Computed values

4H-SiC (P63mc), P on Si's site next to a vacancy of Si, 4H polytype, charge -1, spin 1, on the hexagonal site of Si and the quasi-cubic site of Si, about Cs symmetry by r2SCAN on HSE06 geometries → summed spin population Σρ(C) 1.92 electrons, summed spin population Σρ(P) 0.00 electrons, summed spin population Σρ(Si) 0.09 electrons
diamond cubic Si, interstitial carbon atom, spin-1/2 center with charge +1 and roughly C_2v symmetry by DD-PBE0 on HSE06 geometries → summed spin population Σρ(C) 0.47 electrons, summed spin population Σρ(Si) 0.53 electrons
C (Fd-3m), F on C's site, charge -2, spin 1/2, about Cs symmetry by DD-PBE0 on HSE06 geometries → summed spin population Σρ(C) 0.93 electrons, summed spin population Σρ(F) 0.07 electrons
low quartz (SiO2), defect pair of an interstitial copper atom and silicon-site carbon, q = 0, S = 1/2, approximately C2 symmetry by PBEsol on HSE06 geometries → summed spin population Σρ(C) 0.21 electrons, summed spin population Σρ(Cu) 0.49 electrons, summed spin population Σρ(O) 0.29 electrons, summed spin population Σρ(Si) 0.01 electrons
beta-Si3N4 (P6_3/m), interstitial carbon atom, q = +1, S = 1/2, approximately C1 symmetry by HSE06 → summed spin population Σρ(C) 0.67 electrons, summed spin population Σρ(N) 0.21 electrons, summed spin population Σρ(Si) 0.12 electrons
bixbyite In2O3 (Ia-3), C on O's site next to a vacancy of O, charge +1, spin 1/2, about C1 symmetry by DD-PBE0 on HSE06 geometries (remark: this charge is never the stable one) → summed spin population Σρ(C) 0.73 electrons, summed spin population Σρ(In) 0.05 electrons, summed spin population Σρ(O) 0.21 electrons